First-principles data

[SG4] CsAgSe (P4/nmm) (remark: doubtful): total (electronic + ionic) dielectric constant = 12.6
[GGA-PBEsol] RuSn4P4 (P1, triclinic): volume = 21.7 Å^3/atom
[HSE] CaLaCeZn (I4/mmm, tetragonal) (remark: doubtful: it relaxed to a cell whose proportions differ from the given one's by over 8%): calculated band gap E_g = 0.00 eV
[r²SCAN] double perovskite Ba2ScSbO6: total (electronic + ionic) dielectric constant = 20.1; vs observed: Ba2ScSbO6 (tetragonal): static permittivity 24.3 (at 1 MHz)
[GGA-PBEsol] CaCd2Zn2Se5 (R3m, rhombohedral): electron band mass = 0.09 m0
[GGA-PBEsol] ScGaBi2S6 (Pm, monoclinic): volume = 24.0 Å^3/atom
[r²SCAN+rVV10] ScBiSb2Te6 (R3m): volume = 32.6 Å^3/atom
[GGA-PBEsol] MgZn2O3 (I4/mmm), at 3 GPa (remark: without LO-TO splitting): top zone-centre optical mode = 524 cm^-1